Calculated properties

orthorhombic Mn3FeCo2Ni6 (Pmm2, no. 25), -1% equibiaxial strain in (001) by HSE06 → magnetic moment per atom 1.79 Bohr magnetons per atom
rhombohedral NaRhSe2 (R-3m, no. 166) by TASK → harmonic average of the effective mass of holes over crystal directions 1.336 mₑ
rhombohedral Cu2AlInO4 (R-3m, no. 166) by r²SCAN+D3(BJ)-ATM → CBM effective mass 0.68 mₑ
L10 FePd (P4/mmm, no. 123) by EAM (force field) (remark: without LO-TO splitting) → ω_max(Γ) 243 cm-1
Ti3Ga4 (Immm), +2% uniaxial strain along [100] by r²SCAN → longest Ga bond length in the first coordination shell 3.132 Å, avg. transverse strain εT -0.524 %
monoclinic W2Pt4Ni3 (C2/m, no. 12) by PBEsol (remark: without LO-TO splitting) → ω_max(Γ) 236 cm-1
tetragonal Mo3Cr2C2N3 (I4mm, no. 107) by PBEsol → magnetic moment per atom 0.38 Bohr magnetons per atom
orthorhombic Ba2LiAuIn4 (Amm2, no. 38) by HSE06 → theoretical bandgap energy 0.00 eV
monoclinic TiAu6Pb (C2/m, no. 12) by PBEsol → V/N 18.5 Å3/atom
monoclinic Sn7Ge5C2 (Cm, no. 8) by r²SCAN → ΔEf 0.40 eV/atom
monoclinic Ca5N2SeS (Cm, no. 8) by RS-DDH → theoretical smallest direct gap 2.419 eV
rhombohedral SmAgTe2 (R-3m, no. 166) by PBEsol → calculated density 7.507 g/cc, average nearest-neighbor distance 3.029 Å, cell length a 4.473 Å, length of lattice vector c 19.66 Å, Ag-site bond length averaged over the 6 nearest neighbours 2.997 Å
monoclinic MoSbBi (C2/m, no. 12) by r²SCAN+rVV10 → ΔEf 0.10 eV/atom
tetragonal Zr2HgAl (I4/mmm, no. 139) by PBEsol → theoretical bandgap energy 0.00 eV
trigonal TiReS4 (P-3m1, no. 164), at 4 GPa by LDA → mean density of states in a window of roughly ±0.4 eV centred on EF 0.647 states/eV per atom, spin polarization around the Fermi energy 1.98 %, largest on-site spin moment 0.104 Bohr magnetons
monoclinic Pd3Bi2Se2 (C2/m, no. 12), under uniaxial strain of +0.75% in the [001] direction by PBEsol → V/N 21.4 Å3/atom
monoclinic MgV5O12 (C2, no. 5) by r²SCAN → V/N 13.3 Å3/atom
hexagonal Hf6MnAsP (P-6, no. 174), spin-restricted by LDA (remark: doubtful: it includes the strain energy of another functional's geometry) → energy difference ΔE with respect to the ferromagnetically initialised state 0.05 meV per Mn atom
tetragonal K2MnCl4Br2 (I4/mmm, no. 139), under uniaxial strain of +2.4% in the [001] direction by PBEsol+DMFT → largest lasting magnetic moment of any d shell in the paramagnetic regime 3.260 Bohr magnetons, maximum equal-time d-shell moment 3.471 Bohr magnetons
tetragonal PbCdS2 (I-42d, no. 122), lattice parameters set to PbZnS2 values by SCAN → theoretical bandgap energy 1.51 eV
Lu5BiTe4 (Immm) by HSE06 → ΔEf -1.20 eV/atom
monoclinic BaMg2Si2O7 (C2/c, no. 15), under uniaxial strain of -2% in the [100] direction by PBEsol (remark: without LO-TO splitting) → ω_max(Γ) 1015 cm-1
In3Ga4Sb4As3 (R3m), +3.6% biaxial strain in the (0001) plane by SG4 → strain energy 21.90 meV atom⁻¹, average in-plane stress (σxx + σyy)/2 (tensile > 0) 3.281 GPa
RbFeF6 (R-3), on the lattice of KFeF6 by MS1 (remark: doubtful) → CBM effective mass 6.37 mₑ
cubic CdSe (Fm-3m, no. 225) by SCAN+rVV10 → mean density of states in a window of roughly ±0.2 eV centred on EF 0.234 states/eV per atom, avg. Fermi velocity vF 3.317 10⁵ m/s, energy per atom referenced to the NiAs-type structure -34.68 meV atom⁻¹
SnGe5 (Cm), at 0.5 GPa by LDA → V/N 23.4 Å3/atom
orthorhombic ThOF2 (Pmmn, no. 59) by PBEsol → harmonic average of the effective mass of holes over crystal directions 0.973 mₑ
tetragonal Ba2FePbS6 (P4/mmm, no. 123) by PBEsol → mean density of states in a window of roughly ±0.2 eV centred on EF 0.658 states/eV per atom, spin polarization around the Fermi energy -23.95 %, largest on-site spin moment 2.744 Bohr magnetons
monoclinic Pb2Te5 (C2/m, no. 12) by HSE06 → theoretical bandgap energy 0.84 eV
Ti3Co8Al (P3m1) by MACE-MPA-0 (machine-learned potential) → lowest zone-center optical phonon frequency (negative if imaginary) 53.75 cm-1
orthorhombic Zr2Pt3 (Immm, no. 71), lattice parameters set to Nb2Pt3 values by r²SCAN → average nearest-neighbor distance 2.774 Å, Zr-site bond length averaged over the 12 nearest neighbours 2.841 Å
monoclinic Cd2Hg3ZnS6 (Cm, no. 8), at 4 GPa by PBEsol → theoretical bandgap energy 0.33 eV